Calculated properties

We ran DFT-r2SCAN on Zr on In's site in bixbyite In2O3 (Ia-3) (charge +1, on the In site with 6 O at 2.13 to 2.23 Å) (remark: such values missed their lab check, which had only other elements) and found that its In 3d ΔBE (initial state, defective minus perfect crystal, 6-atom average at 3.4 Å from the defect center) is 0.41 eV and its initial-state In 3d BE shift vs. pristine bulk (one atom, 3.9 Å from defect center) is 0.32 eV.